Calculated properties

hybrid DFT (HSE06) gives BiK3O3 in I-43m, no. 217 a computed Eg^dir of 4.11 eV, a bandgap calculated with spin–orbit coupling (SOC) of 3.94 eV, a volumetric mass density of 4.01 g/cm³ and an energy above the convex hull of competing phases of -94 meV atom⁻¹. DFT (r2SCAN) gives the VTa3P4(10-10) surface in P63/mmc, no. 194 a surface energy of 2.3 J/m^2. PBEsol, with faces that a learned potential relaxed and DFT didn't gives Pd2Zr2Sc in I4/mmm, no. 139 an E_form of a 5 nm particle from MLFF-relaxed slabs not re-relaxed in DFT of -0.376 eV per atom. DFT (r2SCAN) gives the (01-13) surface of Ge4Si4B9As8N9 in P3m1 (remark: perhaps lowered by a distortion) a surface energy of 1.1 J/m^2. DFT (r2SCAN) gives the Zn8Au7Ag12Ir(0001) surface in R3m, no. 160 (slab: large) an adsorption energy of OH calculated with the r²SCAN functional of 0.53 eV, an adsorption energy of OOH calculated with the r²SCAN functional of 3.65 eV and an E_ads(OH) − E_ads(OOH) (r2SCAN) of -3.12 eV. r2SCAN+rVV10 predicts that GaLa3Te2 in Fddd, no. 70 has an elongation ratio of the Wulff shape of 1.01, a degree of flatness of the equilibrium particle shape of 1.01, a Wulff area fraction of the main facet family of 66 %, an average surface energy of the equilibrium crystal shape of 0.69 J/m^2 and a ΔEf (5 nm particle) of -1.239 eV per atom. DFT (r2SCAN) gives Ir23Nd4La6 in R-3m, no. 166 an atomic volume of 19 Å³ per atom. DFT (r2SCAN) gives a neutral N vacancy in Hf3N4 in R-3m a vacancy-induced change in total magnetic moment of 0.00 Bohr magnetons.